Simulation summary

Within r2SCAN, Ta<sub>3</sub>V<sub>3</sub>Rh<sub>2</sub> (space group Pmm2) is found to have a density of states at the Fermi level with spin-orbit coupling of 0.53 per eV per atom and a SOC-corrected cohesive energy of 6.17 eV/atom. Within r2SCAN, CaRhAuSi<sub>2</sub> (space group I-4m2) is found to have a density of states at the Fermi level with spin-orbit coupling of 0.57 per eV per atom. Within r2SCAN, Fe<sub>5</sub>Ni<sub>6</sub>Ir (space group Immm) is found to have a density of states at the Fermi level with spin-orbit coupling of 0.56 per eV per atom and a SOC-corrected cohesive energy of 4.84 eV/atom. Ir<sub>2</sub>HfGa (space group I4/mmm) was studied in r2SCAN, where its density of states at the Fermi level with spin-orbit coupling equals 0.22 per eV per atom. Within r²SCAN+rVV10, Ca3Rh2Bi3 (space group Cmcm) is found to have a density of states at the Fermi level with spin-orbit coupling of 0.47 per eV per atom. Ti<sub>6</sub>Pd<sub>5</sub>Pt (space group Cmmm) was studied in r2SCAN, where its density of states at the Fermi level with spin-orbit coupling equals 0.78 per eV per atom. Within r2SCAN, Y<sub>2</sub>AuGa<sub>3</sub> (space group Cm) is found to have a density of states at the Fermi level with spin-orbit coupling of 0.45 per eV per atom. Within r²SCAN+rVV10, KCuUSe4 (space group P21/m) is found to have a density of states at the Fermi level with spin-orbit coupling of 0.25 per eV per atom. Within r2SCAN, Ca<sub>2</sub>AgSn<sub>8</sub> (space group P4/mmm) is found to have a density of states at the Fermi level with spin-orbit coupling of 0.46 per eV per atom. Pd5GeSb (space group P4/mmm) was studied in r2SCAN, where its density of states at the Fermi level with spin-orbit coupling equals 0.38 per eV per atom. Within r2SCAN, Ba<sub>3</sub>AgAu<sub>3</sub> (space group Imm2) is found to have a density of states at the Fermi level with spin-orbit coupling of 0.62 per eV per atom. SrSn<sub>8</sub> (space group I4/mmm) was studied in r2SCAN, where its density of states at the Fermi level with spin-orbit coupling equals 0.56 per eV per atom. Within r2SCAN, Mg<sub>2</sub>Hf<sub>3</sub>Ag<sub>2</sub> (space group Cmmm) is found to have a density of states at the Fermi level with spin-orbit coupling of 0.71 per eV per atom. Within r2SCAN, SrTa<sub>2</sub>Nb<sub>2</sub>O<sub>6</sub> (space group P4/mmm) is found to have a density of states at the Fermi level with spin-orbit coupling of 0.17 per eV per atom. Hf5ZrFe4 (space group P4/mmm) was studied in r2SCAN, where its density of states at the Fermi level with spin-orbit coupling equals 0.67 per eV per atom and its SOC-corrected cohesive energy equals 5.50 eV/atom. Within r2SCAN, ScRhSb (space group F-43m) is found to have a density of states at the Fermi level with spin-orbit coupling of 0.86 per eV per atom.